Calculated properties

1. Ca2Rh4InGa3 (P-4m2), neutral Rh-on-Ga antisite (5-fold site), 30-atom cell: optB88-vdW near-Fermi-level density of states (DOS, window half-width ≈ 0.4 eV) 0.527 states/eV per atom
2. Ba₄Si₃Ge₉ (#8): PBEsol near-Fermi-level density of states (DOS, window half-width ≈ 0.4 eV) 0.407 states/eV per atom